First-principles data

1. (001) orthorhombic inverse perovskite Sr$_{3}$SiO surface, 3.5-Å-thick slab: r2SCAN+D4 surface energy 0.76 J/m2
2. (10$\bar{1}$0) Mg$_{3}$Ru$_{2}$PtSn$_{3}$ surface (space group P$\bar{6}$2m, hexagonal), 12.9-Å-thick slab: HSE06 (remark: doubtful: it includes the strain energy of another functional's geometry) surface energy 1.15 J/m2
3. (010) AgZnGaS$_{3}$ surface (space group Cm, monoclinic), 3.8-Å-thick slab: LDA (remark: doubtful: it includes the strain energy of another functional's geometry) surface energy 0.45 J/m2
4. ErSF (space group P4/nmm), (100) surface, 3.7 Å film: r²SCAN (remark: not the ground state) surface energy -0.07 J/m2
5. (001) CaMgPd surface (space group Pnma, orthorhombic), 12.6-Å-thick slab: PBEsol surface energy 0.95 J/m2
6. Ga4N2PAs (space group Cm), (010) surface, 8.8 Å film: MS-B86bl (remark: doubtful: it includes the strain energy of another functional's geometry) surface energy 0.04 J/m2
7. (110) Sn$_{2}$HgS$_{3}$ surface (space group I4/mmm, tetragonal), 11.5-Å-thick slab: r2SCAN+SOC (remark: doubtful: it includes the strain energy of another functional's geometry) surface energy -0.02 J/m2
8. LaSbO4 (space group C2/c), (001) surface, 10.2 Å film: r2SCAN+D4 surface energy 1.30 J/m2